Computed values

isolated W adatom on Ta(110) with 25% Ge in the top layer by r²SCAN+rVV10 (remark: not checked against measurements; the adatom is metastable, as it's lower once it enters or rearranges the surface; it may sink or react before it hops; the clean slab's structure differs between functionals; the added element's arrangement is assumed) → surface exchange barrier 0.600 eV
isolated Co adatom on Al(111) with 25% Cu in the top layer by r²SCAN+rVV10 (remark: not checked against measurements; a lower site may have been missed; the adatom is metastable, as it's lower once it enters or rearranges the surface; functionals disagree on its spin; the added element's arrangement is assumed) → surface exchange barrier 0.081 eV